Simulation summary

- Sc2Zr2O7 (C2/m), (001) surface, ending in half a plane of Sc over 2 O: r2SCAN height of occupied surface states above the valence-band maximum (VBM) 0.18 eV, direction-averaged surface stress (tensile positive) 1.0 N/m
- monoclinic Ga2O3 (C2/m, No. 12), S–vacancy pair moving on the O sublattice, β-phase, charge state +2: r2SCAN migration energy (Em) parallel to [0 1 0] 2.04 eV, highest saddle-point energy for solute jumps 1.23 eV, diffusion barrier in the (1 0 0) plane (upper limit) 2.84 eV, upper limit of the migration energy for three-dimensional diffusion 3.22 eV
- 21R-SiC, vacancy on the Si sublattice, position 3a, x/a = 0, y/b = 0, z/c = 0.62: r2SCAN with HSE06 band edges emission linewidth at room temperature for hole capture by the +1 charge state 0.38 eV
- K2NiF4-type Sr2VO4, (110) slab, top layer a half-occupied layer of O, then Sr2VO2: r2SCAN direction-averaged surface stress (tensile positive) 0.6 N/m
- orthorhombic Ca4PdN2 (Cmcm, No. 63), vacancy on the N sublattice, growth conditions giving the lowest defect formation energy: r2SCAN with HSE06 band edges (remark: further charges may be stable) formation energy in the +3 charge state with the Fermi level at the valence band maximum -0.38 eV, formation energy in the +2 charge state with the Fermi level at the valence band maximum -0.65 eV, formation energy in the +1 charge state with the Fermi level at the valence band maximum -0.33 eV
- B2 YAu (Pm-3m), (111) surface, ending in Au over Y: r2SCAN vacuum work function 3.5 eV
- BaMg3(CO3)4 (R32), Ba vacancy: r2SCAN with HSE06 band edges (remark: further charges may be stable) unpaired electron number in the q = -1 state 1, unpaired electron number in the q = -2 state 0.00
- C15 CaPd2, (100) slab, top layer a half-occupied layer of Pd, then Ca: r2SCAN vacuum work function 3.5 eV
- orthorhombic AgMnSnS4 (Imma, No. 74), (011) slab, top layer a half-occupied layer of Sn, then Ag, from the bulk band edges: r2SCAN ionization potential 5.4 eV
- PtTeSe (P-3m1), random alloy: r2SCAN+rVV10 formation enthalpy -0.4 eV/atom
- 3R-MoTe2 (R3m, No. 160), Fe incorporated on the Mo sublattice, growth conditions giving the lowest defect formation energy: r2SCAN+rVV10 with HSE06 band edges formation energy in the +2 charge state with the Fermi level at the valence band maximum 0.92 eV, formation energy in the +1 charge state with the Fermi level at the valence band maximum 1.07 eV, formation energy in the 0 charge state with the Fermi level at the valence band maximum 1.25 eV, formation energy in the -1 charge state with the Fermi level at the valence band maximum 1.91 eV, formation energy in the -2 charge state with the Fermi level at the valence band maximum 3.08 eV, formation energy in the -3 charge state with the Fermi level at the valence band maximum 4.39 eV
- monoclinic Cs3AlAs2 (P21/c, No. 14), (10-1) slab, top layer Cs, then Cs and 2 Cs, from the bulk band edges: HSE06 CBM depth below vacuum 0.6 eV